First-principles data

## ZrVO₄ [P2/c, monoclinic]
r²SCAN+U results
Λ_50 (r2SCAN+U phonon BTE, 600 K): 9.7 nm
relative weight of four-phonon processes in the scattering of heat-conducting phonons at 600 K (r2SCAN+U Boltzmann transport): 7.5 %